| crystal | space group | system | theory | remark | N↑ − N↓ in the atom's Voronoi cell [electrons] |
|---|---|---|---|---|---|
| monoclinic HfO2 | P21/c | Ir on Hf's site, charge -2, spin 1/2, about C1 symmetry, nucleus: Hf with 7 O at 2.04 to 2.21 Å, 3.56 Å from the atom with the most spin | DD-PBE0 on HSE06 geometries | this charge is never the stable one | 0.001 |